Calculated properties

According to HSE06 on r2SCAN+rVV10 geometries, polar orthorhombic Hf0.5Zr0.5O2 (space group 29) with cation-site Al at 6.25% and compensating O vacancies on 1.56% of the O sublattice (clamped to the polar phase's (111) plane at -2% biaxial strain, in its own lowest orientation, one quasi-random Hf15Zr15Al2O63 cell) (remark: not checked against measurements; the best-oriented polar phase is strongly distorted) has a computed energy band gap (counting any defect levels) of 5.27 eV.
According to HSE06 on r2SCAN+rVV10 geometries, wurtzite-type AlN with gadolinium substituted on 16.7% of the cation sites ((0001) film at -1% biaxial strain, one quasi-random Al40Gd8N48 cell) (remark: this method missed its lab check; 4f levels left out) has a computed energy band gap (counting any defect levels) of 4.49 eV.
At the GGA-PBEsol level, Al0.75Sc0.25N in the NaCl (B1) structure with 6.25% zirconium on the metal sites and compensating metal vacancies on 2.08% of them (stress-free, one quasi-random Al32Sc12Zr3N48 cell) (remark: the same calculation in HSE06 missed its lab check) shows a computed energy band gap (counting any defect levels) of 0.96 eV.
According to HSE06 on r2SCAN+rVV10 geometries, tetragonal (P42/nmc) Hf0.5Zr0.5O2 with Gd on 6.25% of the cation sites and compensating vacancies on 1.56% of the O sites (clamped to the polar phase's (111) plane at +2% biaxial strain, in its own lowest orientation, one quasi-random Hf15Zr15Gd2O63 cell) (remark: not checked against measurements; the tetragonal cell is distorted, and is tetragonal only on average; 4f levels left out) has a computed energy band gap (counting any defect levels) of 5.55 eV.
At the HSE06 on r2SCAN+rVV10 geometries level, wurtzite-type ZnO with calcium substituted on 50% of the cation sites (stress-free, one quasi-random Zn24Ca24O48 cell, uniform polarization reversal through the layered hexagonal structure) shows a computed energy band gap (at the transition state) of 3.45 eV.
At the HSE06 on r2SCAN+rVV10 geometries level, polar orthorhombic (Pca21) HfO2 with Y on 6.25% of the cation sites and compensating vacancies on 1.56% of the O sites ((001) film at +1% biaxial strain, one quasi-random Hf30Y2O63 cell) (remark: not checked against measurements) shows a computed energy band gap (counting any defect levels) of 4.94 eV.
At the HSE06 on r2SCAN+rVV10 geometries level, zinc blende Al0.83Sc0.17N doped with 16.7% In on the cation sites (stress-free, one quasi-random Al32Sc8In8N48 cell) (remark: this method missed its lab check) shows a computed energy band gap (counting any defect levels) of 3.91 eV.
At the DFT-LDA level, wurtzite-type AlN with scandium substituted on 12.5% of the cation sites (stress-free, one quasi-random Al42Sc6N48 cell) (remark: the same calculation in HSE06 missed its lab check) shows a computed energy band gap (counting any defect levels) of 4.01 eV.
According to DFT-LDA, Hf0.5Zr0.5O2:Sr (6.25 cat%) in the monoclinic P21/c phase with compensating V_O on 3.12% of sites (clamped to the polar phase's (111) plane at +2% biaxial strain, in its own lowest orientation, one quasi-random Hf15Zr15Sr2O62 cell) (remark: not checked against measurements) has a computed energy band gap (counting any defect levels) of 3.64 eV.
According to HSE06 hybrid DFT, ZrO2:Be (6.25 cat%) in the monoclinic P21/c phase with compensating V_O on 3.12% of sites (stress-free, one quasi-random Zr30Be2O62 cell) (remark: not checked against measurements) has a computed energy band gap (counting any defect levels) of 5.32 eV.
According to DFT-LDA, tetragonal (P42/nmc) Hf0.5Zr0.5O2 co-doped with 6.25 at.% Ga and 6.25 at.% Ta (cation basis) (stress-free, one quasi-random Hf14Zr14Ga2Ta2O64 cell) (remark: not checked against measurements) has a computed energy band gap (counting any defect levels) of 3.76 eV.
According to GGA-PBEsol, ZrO2 (Pca2₁) doped with Ti at 6.25% of the cation sublattice ((001) film at +3% biaxial strain, one quasi-random Zr30Ti2O64 cell) (remark: not checked against measurements) has a computed energy band gap (counting any defect levels) of 3.12 eV.